Calculated properties

Formula	Space group	Case	Theory	Remark	Result	observed
Ag₂CaSiS₄	I-42m	-	r2SCAN+rVV10	-	magnetization M 0.00 μB per atom	-
zinc molybdenum sulfide ZnMo₆S₈	P-1	-	r2SCAN meta-GGA	-	volume per atom 19.2 Å^3/atom	-
PdICl	P21/c	-	r2SCAN+rVV10	-	volume per atom 27.7 Å^3/atom	-
Be	P63/mmc	no spin	DFT (PBE)	-	D_calc 1.89 g/cc; cohesive energy per atom 3.70 eV/atom; total density of states (TDOS) at EF 0.06 per eV per atom	Be (30-layer polytype, P63/mmc): density = 1.85 g/cm³ (polycrystal, grade O-30H); Be (hcp, P63/mmc): cohesive energy = 78 kcal/mol (heat of sublimation)
SrMg₄GeSb₂	R-3m	-	r2SCAN meta-GGA	-	D_calc 3.85 g/cc; energy relative to the most stable decomposition products 11 meV atom⁻¹; cohesive energy per atom 2.91 eV/atom	-
Mn₃Ru₃BAs₂	P-62m	-	r2SCAN meta-GGA	-	calculated electronic band gap 0.00 eV	-
belloite (Cu(OH)Cl)	-	-	r2SCAN+rVV10	-	D_calc 3.85 g/cc; energy relative to the most stable decomposition products -8 meV atom⁻¹; cohesive energy per atom 3.58 eV/atom	Cu(OH)Cl (hexagonal): density = 3.78 g/cm³
rhodium iridium telluride RhIrTe₄	P-3m1	-	r2SCAN meta-GGA	-	first-step gravimetric O₂ capacity 11.9 %	-
Ba2CrMoO6	P63mc	-	r2SCAN meta-GGA	-	D_calc 6.40 g/cc; energy relative to the most stable decomposition products 29 meV atom⁻¹; cohesive energy per atom 5.74 eV/atom	-
NaCO2	P21/c	-	DFT (PBE)	-	D_calc 2.23 g/cc; energy relative to the most stable decomposition products 8 meV atom⁻¹; cohesive energy per atom 5.34 eV/atom	-
BiTh₂ON	Cmme	-	r2SCANh	-	magnetization M 0.00 μB per atom	-
CsSrTeCl	P4/nmm	-	r2SCAN+rVV10	-	calculated electronic band gap 2.39 eV	-
rubidium silver iron chloride Rb₂AgFeCl₆	C2/m	-	r2SCAN+U+rVV10	-	calculated minimum direct band gap 1.15 eV	-
UTc2Ga	P63/mmc	-	DFT (PBE)	-	magnetization M 0.00 μB per atom	-
Li₂CuAl intermetallic	F-43m	-	DFT (PBE)	-	calculated electronic band gap 0.00 eV	-
potassium uranium oxide K₃U₄O₁₂	C2/m	-	r2SCAN+U	the magnetic order is undecided	magnetization M 0.05 μB per atom	-